DFT results

| crystal | space group | case | theory | remark | result |
|---|---|---|---|---|---|
| diamond cubic Si | Fd-3m | Ga on Si's site next to interstitial Co | hybrid DFT (HSE06) | - | binding energy (positive if they attract) (Ga_Si(-1) + Co_i(+1) → Ga_Si–Co_i(0)) 0.59 eV |
| BSe | R3m | - | r²SCAN+rVV10 | - | layer thickness between outermost nuclei 3.58 Å; layer strain when freed 0.0 %; layer spacing in the crystal 7.18 Å; shortest contact between layers 4.05 Å |
| MoSe1.727Te0.273 | R3m | substitutionally disordered alloy | r²SCAN+rVV10 | - | formation energy -0.69 eV/atom |
| VWO4 | Cmmm | - | DFT (r2SCAN) | - | sizes of spin moments (with spin-orbit coupling, V) 1.50 μB; net spin moment (with spin-orbit coupling) 2.17 μB per formula unit |
| KLiYF5 | P21/c | Ba_K center | hybrid DFT (HSE06) | - | transition level above valence band (+1/0) 8.83 eV; transition level below conduction band (+1/0) 0.74 eV; transition level above valence band (0/-1) 9.26 eV; transition level below conduction band (0/-1) 0.30 eV |
| NiGaTe | R-3m | - | r²SCAN+rVV10 | - | exfoliation energy 32.4 meV/Å²; exfoliation energy 74 meV/atom; layer states at Fermi level 0.37 per eV per atom; layer work function 4.71 eV; layer thickness between outermost nuclei 5.55 Å |
| monazite-type SrSeO4 | - | Sm_Sr center, Δμ from equilibrium with the host's decomposition products | r²SCAN with HSE06 band edges | - | formation energy with Fermi level at valence band top (charge +1) -2.53 eV; formation energy with Fermi level at valence band top (charge 0) 1.98 eV; formation energy with Fermi level at valence band top (charge -1) 6.24 eV |
| Ba2TiS4 | P21/m | (010)-oriented surface, S termination above Ba2TiS2, from the bulk band edges | r²SCAN+rVV10 | - | ionization energy 6.11 eV |
| NpBr3 | Cmcm | - | r²SCAN+rVV10 | - | layer electron affinity 4.01 eV; layer thickness between outermost nuclei 4.41 Å; layer spacing in the crystal 6.31 Å; shortest contact between layers 3.84 Å |
| CuInGeS4 | I-4 | V_Ge⁰ center, Ge-rich growth conditions | DFT (r2SCAN) | - | change of net moment 0.0 μB |
| Pt4B | R-3m | (0001)-oriented surface, 2 Pt termination above B | DFT (r2SCAN) | - | work function 5.51 eV |
| In3(PO4)2 | I-43d | (100) surface, ending in half a plane of O over P, 2 O, 3 In, 2 O, P, 4 O and P | DFT (r2SCAN) | - | outer atoms move out from slab middle (O) -0.04 Å |
| Lu3ScO6 | R-3 | Cr_Sc center, 3a position (0, 0, 0), optimal growth conditions for forming this defect | r²SCAN with HSE06 band edges | Its formation energy is below zero at every Fermi level, so either the crystal takes up this defect in bulk, or a competing phase that would limit it isn't listed | formation energy with Fermi level in mid gap -0.22 eV |
| Al2GeO4F2 | Pnma | N_O center, 4c site (0.25, 0.25, 0.96) | hybrid DFT (HSE06) | further charges may be stable | transition level above valence band (0/-1) 3.29 eV; transition level below conduction band (0/-1) 3.18 eV |
| SrGeO3 | P-1 | interstitial Ge | hybrid DFT (HSE06) | further charges may be stable | transition level above valence band (+4/+2) 1.74 eV; transition level below conduction band (+4/+2) 3.51 eV; transition level above valence band (+2/0) 3.62 eV; transition level below conduction band (+2/0) 1.63 eV |
| CaSbTe2F | P4/nmm | - | r²SCAN+rVV10 | - | exfoliation energy 27.9 meV/Å²; exfoliation energy 49 meV/atom; layer work function 4.67 eV; layer thickness between outermost nuclei 12.10 Å; layer strain when freed -0.3 % |